Computed values

At the DFT-LDA level, tetragonal RuCoNi (No. 107) shows an average DOS within approximately ±0.2 eV of the Fermi level of 1.417 states/eV per atom, an average electron speed at the Fermi level of 2.988 10⁵ m/s, an electron spin polarization in an energy window around EF of -6.25 % and a largest local spin magnetic moment μ_spin of 0.748 μ_B.
At the DFT-LDA level, orthorhombic WMoNi5Ir (No. 38) (at the lattice parameters of WMoRu5Ir) shows an average DOS within approximately ±0.2 eV of the Fermi level of 1.028 states/eV per atom.